Simulation summary

compound  symmetry  method  mean distance from the Tl site to its 4 nearest neighbours [Å]
Tl4GaAlSb6  Pm  r²SCAN  2.875
Tl3Ga3Se5Te  Cm  PBE+D3(BJ)  2.765